Ca2Au2Al(100) [C2/c, No. 15], 19.7 Å slab
functional: DFT (PBEsol)
surface formation energy: 0.72 J/m2

V3Ru5(100) [Pbam, No. 55], 13.0 Å slab
functional: HSE12s
remark: doubtful: it includes the strain energy of another functional's geometry
surface formation energy: 3.47 J/m2

Ti2Nb [I4/mmm], (001) surface, 17.5 Å film
functional: r2SCAN+SOC
surface formation energy: 1.68 J/m2

BaPdP [I41md], (100) surface, 10.9 Å film
functional: DFT (LDA)
remark: doubtful: it includes the strain energy of another functional's geometry
surface formation energy: 0.96 J/m2

MgZnO2(100) [P-4m2, No. 115], 4.9 Å slab
functional: hybrid DFT (HSE06)
surface formation energy: 1.25 J/m2

Zr2Ge(100) [I4/mmm, No. 139], 7.8 Å slab
functional: r2SCAN+rVV10
surface formation energy: 2.11 J/m2

Ta4WC5(001) [I4/mmm, No. 139], 11.0 Å slab
functional: MS0
remark: doubtful: it includes the strain energy of another functional's geometry
surface formation energy: 1.54 J/m2

Al2AsSb(11-20) [P3m1, No. 156], 10.4 Å slab
functional: HSE12
remark: doubtful: it includes the strain energy of another functional's geometry
surface formation energy: 0.57 J/m2

WMo2Ge4Si2(110) [Fmm2, No. 42], 8.0 Å slab
functional: N12
remark: doubtful: it includes the strain energy of another functional's geometry
surface formation energy: 2.36 J/m2

Y2FeIrGa4(010) [Amm2, No. 38], 8.4 Å slab
functional: hybrid DFT (HSE06)
remark: not the ground state; doubtful: it includes the strain energy of another functional's geometry
surface formation energy: 1.45 J/m2

BaVRuO6(11-20) [P312, No. 149], 10.2 Å slab
functional: HSE12
remark: not the ground state; doubtful: it includes the strain energy of another functional's geometry
surface formation energy: 0.26 J/m2

Cd4Se3Te [R3m], (11-20) surface, 4.4 Å film
functional: DFT (PBEsol)
surface formation energy: 0.26 J/m2

MoNi2Si2 [P4/mbm], (100) surface, 6.7 Å film
functional: DFT (PBEsol)
surface formation energy: 2.43 J/m2

La3RhPt2In3(10-10) [P-62m, No. 189], 6.6 Å slab
functional: DFT (PBEsol)
surface formation energy: 1.23 J/m2

CsInVCl6 [P312], (11-20) surface, 13.0 Å film
functional: MACE-MPA-0 (machine-learned potential)
remark: not the ground state
surface formation energy: 0.20 J/m2

HfTi4N4 [I4/m], (001) surface, 4.2 Å film
functional: hybrid DFT (HSE06)
remark: doubtful: it includes the strain energy of another functional's geometry
surface formation energy: 1.59 J/m2